DFT results

orthorhombic URe2, under biaxial strain of +3% in the (001) plane, other dimensions fixed | HSE | density of electronic states g(E) within roughly 0.4 eV on either side of the Fermi level: 0.914 states/eV per atom
triclinic VTaS4 (space group P-1) | r²SCAN (remark: doubtful: the average over energy may be far from the value at the Fermi level itself, and can even change the other way) | density of electronic states g(E) within roughly 0.4 eV on either side of the Fermi level: 0.582 states/eV per atom
hexagonal Zr5Bi4 (space group P63/mcm) | rSCAN | density of electronic states g(E) within roughly 0.4 eV on either side of the Fermi level: 0.636 states/eV per atom
orthorhombic ordered Sr2Cu3Al0.5Ga0.5 (space group Fmm2), using the Sr4Au6AlGa cell parameters | r²SCAN | density of electronic states g(E) within roughly 0.4 eV on either side of the Fermi level: 0.564 states/eV per atom
hexagonal Sc3Sb2Bi (space group P63/mmc) | HSE | density of electronic states g(E) within roughly 0.4 eV on either side of the Fermi level: 0.156 states/eV per atom
rhombohedral Pd4HgO8 (space group R-3m), using the Pd4ZnO8 cell parameters | r²SCAN | density of electronic states g(E) within roughly 0.4 eV on either side of the Fermi level: 0.653 states/eV per atom
V3IrRh (space group Cmcm) | optB88-vdW | density of electronic states g(E) within roughly 0.4 eV on either side of the Fermi level: 1.035 states/eV per atom
rhombohedral Mg2In3MnS8 (space group R-3m) | GGA-PBEsol | density of electronic states g(E) within roughly 0.4 eV on either side of the Fermi level: 0.171 states/eV per atom | spin polarisation near the Fermi level: 65.05 % | largest local magnetic moment (spin contribution): 3.647 Bohr magnetons
rhombohedral Ge7Si4C3 (space group R3m), under biaxial strain of +2.4% in the (0001) plane, other dimensions fixed | r²SCAN | density of electronic states g(E) within roughly 0.4 eV on either side of the Fermi level: 0.064 states/eV per atom | energy difference ΔE with respect to the unstrained lattice: 13.86 meV per atom | average in-plane normal stress (+ tensile, − compressive): 5.211 GPa
trigonal TiW3S4Se4 (space group P3m1) | r2SCAN+D3(BJ) | density of electronic states g(E) within roughly 0.4 eV on either side of the Fermi level: 0.127 states/eV per atom | VRH shear modulus G: 34.99 GPa | Hill-averaged Young's modulus: 86.38 GPa | C11: 204.1 GPa | C12: 53.01 GPa | C13: 10.17 GPa
tetragonal CeAsSb (space group P4/nmm) | GGA-PBEsol (remark: doubtful: the average over energy may be far from the value at the Fermi level itself, and can even change the other way) | density of electronic states g(E) within roughly 0.4 eV on either side of the Fermi level: 1.761 states/eV per atom
Sc3SnO2 (space group P63/mmc), +2.25% shear strain between [0001] and [1-100] | r2SCAN+SOC | density of electronic states g(E) within roughly 0.4 eV on either side of the Fermi level: 0.460 states/eV per atom
monoclinic Ir2AuCu21 (space group P2/m) | HSE | density of electronic states g(E) within roughly 0.4 eV on either side of the Fermi level: 0.319 states/eV per atom
monoclinic TaNb5C3S6 (space group Cm) | rVV10 | density of electronic states g(E) within roughly 0.4 eV on either side of the Fermi level: 0.304 states/eV per atom | VRH shear modulus G: 44.51 GPa | Hill-averaged Young's modulus: 111.3 GPa | Voigt-Reuss-Hill Poisson ratio ν_VRH: 0.250
WSn2 (space group Fddd), on the lattice of CrSn2 | r2SCAN+rVV10 | density of electronic states g(E) within roughly 0.4 eV on either side of the Fermi level: 0.370 states/eV per atom
triclinic Sb4As2SeS2 (space group P-1), ordered variant in C2/m | GGA-PBEsol | density of electronic states g(E) within roughly 0.4 eV on either side of the Fermi level: 0.204 states/eV per atom
rhombohedral V3Re4 (space group R-3) | r²SCAN | density of electronic states g(E) within roughly 0.4 eV on either side of the Fermi level: 0.635 states/eV per atom
triclinic C4N5Se3 (space group P-1), at 4.5 GPa | HSE06+D3(BJ) | density of electronic states g(E) within roughly 0.4 eV on either side of the Fermi level: 0.121 states/eV per atom
rhombohedral PtPd2Ni4 (space group R3m), spin-polarized, FM | r²SCAN | density of electronic states g(E) within roughly 0.4 eV on either side of the Fermi level: 0.860 states/eV per atom | spin polarisation near the Fermi level: -63.05 % | largest local magnetic moment (spin contribution): 0.976 Bohr magnetons
orthorhombic ZrNb6C2N5 (space group Imm2) | r²SCAN | density of electronic states g(E) within roughly 0.4 eV on either side of the Fermi level: 0.410 states/eV per atom
rhombohedral MnGeTe3 (space group R-3), (10-10)-layered antiferromagnetic order | rev-vdW-DF2 | density of electronic states g(E) within roughly 0.4 eV on either side of the Fermi level: 0.639 states/eV per atom | largest local magnetic moment (spin contribution): 3.046 Bohr magnetons | E − EFM (FM-initialized reference): 54.25 meV per Mn atom
orthorhombic ordered ZrIn0.5Al0.25Ga0.25 (space group Cmmm), biaxial ε∥ = +2%, (001) plane | HSE | density of electronic states g(E) within roughly 0.4 eV on either side of the Fermi level: 0.520 states/eV per atom | energy difference ΔE with respect to the unstrained lattice: 10.74 meV per atom | average in-plane normal stress (+ tensile, − compressive): 4.141 GPa
orthorhombic Co5Ga (space group Cmmm), spin-unpolarized | WC | density of electronic states g(E) within roughly 0.4 eV on either side of the Fermi level: 1.867 states/eV per atom
rhombohedral Tl2SbBi (space group R3m) | r²SCAN | density of electronic states g(E) within roughly 0.4 eV on either side of the Fermi level: 0.186 states/eV per atom | energy relative to the P-4m2 ordering: 0.545 meV per atom
monoclinic CoPdB2 (space group P21/c), under uniaxial strain of +2% in the [010] direction, other dimensions fixed | GGA-PBEsol | density of electronic states g(E) within roughly 0.4 eV on either side of the Fermi level: 0.488 states/eV per atom | energy difference ΔE with respect to the unstrained lattice: 4.404 meV per atom | axial stress under uniaxial loading (tensile positive): 7.603 GPa
orthorhombic TiRuAl (space group Amm2), uniaxially strained by +3% along [001] | rev-vdW-DF2 | density of electronic states g(E) within roughly 0.4 eV on either side of the Fermi level: 1.009 states/eV per atom | energy difference ΔE with respect to the unstrained lattice: 7.231 meV per atom | axial stress under uniaxial loading (tensile positive): 5.201 GPa
Pd9HfPb2 (space group P-3m1) | r²SCAN | density of electronic states g(E) within roughly 0.4 eV on either side of the Fermi level: 0.219 states/eV per atom
orthorhombic Ru6Ag6CuNi3 (space group Fmm2) | r²SCAN | density of electronic states g(E) within roughly 0.4 eV on either side of the Fermi level: 0.971 states/eV per atom
orthorhombic TiBi4 (space group Ibam) | r²SCAN | density of electronic states g(E) within roughly 0.4 eV on either side of the Fermi level: 0.605 states/eV per atom
monoclinic ordered La4WTe2Se0.5S0.5 (space group C2/m) | BEEF-vdW | density of electronic states g(E) within roughly 0.4 eV on either side of the Fermi level: 0.814 states/eV per atom
Ba2FeF6 (space group I4/mmm), no spin | vdW-DF-cx | density of electronic states g(E) within roughly 0.4 eV on either side of the Fermi level: 0.720 states/eV per atom
monoclinic ordered Hf2.5Ti0.5C2N (space group C2/m) | GGA-PBEsol | density of electronic states g(E) within roughly 0.4 eV on either side of the Fermi level: 0.178 states/eV per atom